Computed values

crystal & case & method & remark & log10 of the forward rate constant in s⁻¹ (200 °C) & log10 of the forward rate constant in s⁻¹ (300 °C) & log10 of the forward rate constant in s⁻¹ (400 °C) & log10 of the backward rate constant in s⁻¹ (300 °C, per site at unit coverages) & log10 of the reaction probability per collision from the gas (300 °C, if the layer doesn't block it) \\
\hline
SiH2I2* → SiHI2* + H* on tetragonal WSi2(112), Si-terminated, 4.0 N(CH3)2 nm⁻² precoverage & simulation cell of 1.24 nm² in the surface plane & harmonic transition-state theory on rev-vdW-DF2 & this method missed its lab check on clean surfaces' barriers; the barrier may be too low, as DFT didn't follow the whole path & 6.0 & 7.2 & 8.1 & 4.4 & -6.6 \\